Calculated properties

| compound | case | theory | remark | lattice constant along the metal-oxygen chain axis [Å] | lattice parameter along the halogen-bridged axis [Å] | thickness t between the top and bottom planes of atoms [Å] | metal dimerization, long minus short metal-metal distance across the halogen bridges [Å] | in-plane 2D polarization [pC/m] | cation effective charge over the full polar displacement [e] |
|---|---|---|---|---|---|---|---|---|---|
| NbOI<sub>2</sub>-structured NbOI<sub>2</sub> in the monolayer limit | at +4% strain along the metal-oxygen chain axis with the other axis held, relaxed from a polar start | r2SCAN+rVV10 | not checked against measurements | 4.050 | 7.511 | 4.57 | 1.260 | 210 | 8.2 |